{"formula": "tetragonal tantalum phosphide", "sg": "I4₁md, no. 109", "case": "freestanding (112) thin film (t = 0.43 nm), 4-atomic-layer slab, asymmetrically terminated, topmost layer Ta", "xc": "PBEsol on rescaled r2SCAN geometries", "remark": "not checked against measurements", "formation energy per atom relative to the parent bulk crystal at 0 K [eV per atom]": 0.979, "(E − E_bulk)/A at 0 K (A the nominal surface area) [J/m2]": 2.19}
{"formula": "cubic titanium nitride", "sg": "Fm-3m, no. 225", "case": "freestanding (111) thin film (t = 3.06 nm), atomic layers: 25, termination: Ti on both faces", "xc": "r²SCAN", "remark": "not checked against measurements; magnetic here, unlike the bulk, perhaps spuriously", "energy per atom relative to the bulk crystal at 0 K (excess atoms referenced to Ti metal) [eV per atom]": 0.071, "E_excess/A_nominal at 0 K (surplus atoms vs. metallic Ti) [J/m2]": 1.84}
{"formula": "tetragonal niobium phosphide", "sg": "I4₁md, no. 109", "case": "freestanding (112) thin film (t = 0.66 nm), 6-atomic-layer slab, asymmetrically terminated, topmost layer Nb", "xc": "r²SCAN", "remark": "not checked against measurements; magnetic here, unlike the bulk, perhaps spuriously", "formation energy per atom relative to the parent bulk crystal at 0 K [eV per atom]": 0.659, "(E − E_bulk)/A at 0 K (A the nominal surface area) [J/m2]": 2.15}
{"formula": "hexagonal tungsten carbide", "sg": "P-6m2, no. 187", "case": "isolated [10-10] wire in vacuum, 0.65 nm in diameter,, W₈C₈ per period, 16 atoms in total", "xc": "r²SCAN", "remark": "not checked against measurements; magnetic here, unlike the bulk, perhaps spuriously", "formation energy per atom relative to the parent bulk crystal at 0 K [eV per atom]": 1.667, "(E − E_bulk)/A at 0 K (A the nominal surface area) [J/m2]": 4.15}
{"formula": "cubic iridium", "sg": "Fm-3m, no. 225", "case": "freestanding (111) thin film (t = 1.33 nm), thickness of 6 atomic planes", "xc": "r²SCAN", "remark": "not checked against measurements", "formation energy per atom relative to the parent bulk crystal at 0 K [eV per atom]": 0.336, "(E − E_bulk)/A at 0 K (A the nominal surface area) [J/m2]": 2.51}
{"formula": "cubic rhodium aluminide", "sg": "Pm-3m, no. 221", "case": "isolated [100] wire in vacuum, 0.48 nm in diameter,, Al₂Rh₂ per period, 4 atoms in total", "xc": "r²SCAN", "remark": "not checked against measurements; magnetic here, unlike the bulk, perhaps spuriously", "formation energy per atom relative to the parent bulk crystal at 0 K [eV per atom]": 1.740, "(E − E_bulk)/A at 0 K (A the nominal surface area) [J/m2]": 2.51}
{"formula": "cubic IrAl", "sg": "Pm-3m, no. 221", "case": "freestanding (100) thin film (t = 1.05 nm), atomic layers: 7, termination: Al on both faces", "xc": "r²SCAN", "remark": "not checked against measurements; magnetic here, unlike the bulk, perhaps spuriously", "energy per atom relative to the bulk crystal at 0 K (excess atoms referenced to Al metal) [eV per atom]": 0.262, "E_excess/A_nominal at 0 K (surplus atoms vs. metallic Al) [J/m2]": 1.64}
{"formula": "cubic ruthenium aluminide", "sg": "Pm-3m, no. 221", "case": "isolated [100] wire in vacuum, 0.58 nm in diameter,, Al₃Ru₃ per period, 6 atoms in total", "xc": "RPBE on rescaled r2SCAN geometries", "remark": "not checked against measurements", "formation energy per atom relative to the parent bulk crystal at 0 K [eV per atom]": 1.396, "(E − E_bulk)/A at 0 K (A the nominal surface area) [J/m2]": 2.40}
{"formula": "tetragonal tungsten disilicide", "sg": "I4/mmm, no. 139", "case": "isolated [110] wire in vacuum, 0.95 nm in diameter,, W₈Si₁₆ per period, 24 atoms in total", "xc": "PBEsol on rescaled r2SCAN geometries", "remark": "not checked against measurements; partly reconstructed from the ideal cut", "formation energy per atom relative to the parent bulk crystal at 0 K [eV per atom]": 0.953, "(E − E_bulk)/A at 0 K (A the nominal surface area) [J/m2]": 2.71}
{"formula": "TiSi2", "sg": "Fddd", "case": "free-standing 0.5 nm thick (111) film, with a the shortest axis and c the longest, 8 atomic layers, both faces Si-terminated and cut 0.28 Å above the next Si layer", "xc": "PBEsol on rescaled r2SCAN geometries", "remark": "not checked against measurements; partly reconstructed from the ideal cut", "E − E_bulk per atom (0 K, μ of excess atoms set to that of diamond-cubic Si) [eV per atom]": 0.662, "surface energy per nominal area at 0 K (excess atoms referenced to diamond-cubic Si) [J/m2]": 1.90}
{"formula": "hexagonal osmium", "sg": "P6₃/mmc, no. 194", "case": "isolated [10-10] wire in vacuum, 1.65 nm in diameter,, 72-atom repeat unit", "xc": "r²SCAN", "remark": "not checked against measurements", "formation energy per atom relative to the parent bulk crystal at 0 K [eV per atom]": 0.849, "(E − E_bulk)/A at 0 K (A the nominal surface area) [J/m2]": 3.99}
{"formula": "cubic platinum", "sg": "Fm-3m, no. 225", "case": "isolated [110] wire in vacuum, 1.95 nm in diameter,, 55-atom repeat unit", "xc": "r2SCAN on rescaled PBEsol geometries", "remark": "not checked against measurements", "formation energy per atom relative to the parent bulk crystal at 0 K [eV per atom]": 0.369, "(E − E_bulk)/A at 0 K (A the nominal surface area) [J/m2]": 1.89}
{"formula": "orthorhombic Ru₂Si", "sg": "Pnma, no. 62", "case": "isolated [100] wire in vacuum, 0.43 nm in diameter,, Ru₄Si₂ per period, 6 atoms in total", "xc": "r²SCAN", "remark": "not checked against measurements; magnetic here, unlike the bulk, perhaps spuriously", "formation energy per atom relative to the parent bulk crystal at 0 K [eV per atom]": 2.030, "(E − E_bulk)/A at 0 K (A the nominal surface area) [J/m2]": 2.71}
{"formula": "cubic gold", "sg": "Fm-3m, no. 225", "case": "freestanding (100) thin film (t = 3.1 nm), thickness of 15 atomic planes", "xc": "r²SCAN", "remark": "not checked against measurements", "formation energy per atom relative to the parent bulk crystal at 0 K [eV per atom]": 0.074, "(E − E_bulk)/A at 0 K (A the nominal surface area) [J/m2]": 1.04}
{"formula": "Pd2Si", "sg": "P-62m", "case": "free-standing 0.65 nm thick (11-20) film, 10 atomic layers, unlike faces with the top one Pd-terminated and cut 0.44 Å above the next Pd layer", "xc": "RPBE on rescaled r2SCAN geometries", "remark": "not checked against measurements", "formation energy per atom relative to the parent bulk crystal at 0 K [eV per atom]": 0.354, "(E − E_bulk)/A at 0 K (A the nominal surface area) [J/m2]": 1.27}
{"formula": "tetragonal niobium arsenide", "sg": "I4₁md, no. 109", "case": "isolated [110] wire in vacuum, 0.61 nm in diameter,, Nb₄As₄ per period, 8 atoms in total", "xc": "r²SCAN", "remark": "not checked against measurements; partly reconstructed from the ideal cut", "formation energy per atom relative to the parent bulk crystal at 0 K [eV per atom]": 0.682, "(E − E_bulk)/A at 0 K (A the nominal surface area) [J/m2]": 0.93}